Computed values

SCAN+rVV10 predicts that Bi₂Sn₂RbCs (Cm) (remark: doubtful: it includes the strain energy of another functional's geometry) has an E_form of -0.34 eV atom⁻¹.
r2SCAN+rVV10 predicts that a free-standing 2D crystal of GaInSe₃ (Cmc2₁) (1 layer thick) has an E_form of -0.65 eV atom⁻¹.
PBEsol gives Cd3Se2Te (Fdd2) an E_form of -0.50 eV atom⁻¹.
SCAN+rVV10 gives NbTaSbO₇F (Amm2) an E_form of -2.67 eV atom⁻¹.